{"compound": "KMgInSb2", "space_group": "I-4m2", "method": "r2SCAN+rVV10", "magnetization M [Bohr magnetons per atom]": 0.00}
{"compound": "Fe2IrSi", "space_group": "F-43m", "system": "double counting: fixed, kelvin: 600", "method": "PBEsol+DMFT at 600 K with a fixed double counting, paramagnetic", "DMFT spectral gap in the paramagnetic state [eV]": 0.0, "largest long-lived local moment along one axis in paramagnetic DMFT [μB]": 2.6, "max. local √⟨m_z²⟩ (DMFT) [μB]": 2.76}
{"compound": "PbCd2O4", "space_group": "Pbam", "method": "hybrid DFT (HSE06)", "calculated lowest direct bandgap [eV]": 1.31}
{"compound": "CsCuFe2S4", "space_group": "C2", "method": "DFT (r2SCAN)", "formation enthalpy [eV/atom]": -0.70}
{"compound": "Tl2PdF4", "space_group": "C2/m", "method": "DFT (r2SCAN)", "theoretical density [g/cm3]": 7.34, "E_hull (compound itself excluded from the hull) [meV per atom]": 13}
{"compound": "vacancy-ordered double perovskite Cs2PdCl6", "space_group": "Fm-3m", "method": "DFT (PBE)", "cell volume per atom [Å³ per atom]": 32.8}
{"compound": "CrSnF4", "space_group": "I4/mcm", "method": "r2SCAN+U", "remark": "the magnetic order is undecided", "magnetization M [Bohr magnetons per atom]": 0.67}
{"compound": "(N2)(S8)2(NS4Cl)(AsCl3)", "space_group": "P1", "method": "r2SCAN+D4", "cell volume per atom [Å³ per atom]": 27.2}
{"compound": "PdF2-type CoF2", "system": "start: HSE06", "method": "DFT (HSE06)", "E_g (HSE06 starting point for G₀W₀) [eV]": 5.02}
{"compound": "ScCoNi4", "space_group": "F-43m", "method": "DFT (r2SCAN)", "maximum on-site magnetic moment [μB]": 1.89, "saturation magnetisation μ_0M_s [T]": 0.53, "absolute value of the spin polarization at E_F [%]": 70, "min(E_non-FM) − E_FM [meV per magnetic atom]": 90.4}
{"compound": "AlB3O6", "space_group": "C2", "method": "DFT (PBE)", "magnetization M [Bohr magnetons per atom]": 0.00}
{"compound": "Ta4WSi3", "space_group": "I4/mcm", "method": "DFT (r2SCAN)", "calculated bandgap energy [eV]": 0.00}
{"compound": "TlBi", "space_group": "Pm-3m", "method": "DFT (r2SCAN)", "calculated bandgap energy [eV]": 0.00}
{"compound": "Ba3ZnMn2O6", "space_group": "C2", "method": "hybrid DFT (HSE06)", "calculated lowest direct bandgap [eV]": 2.83}
{"compound": "NaCuTe", "space_group": "P4/nmm", "method": "mBJ", "calculated TB-mBJ bandgap [eV]": 1.87}
{"compound": "FeTiO3", "space_group": "Cc", "method": "r2SCAN+U", "remark": "the magnetic order is undecided", "maximum on-site magnetic moment [μB]": 3.50, "saturation magnetisation μ_0M_s [T]": 0.00, "min(E_non-FM) − E_FM [meV per magnetic atom]": 0.0, "lab value": "FeTiO3 (ilmenite, R-3): ordered moment = 4 μB (for Fe)"}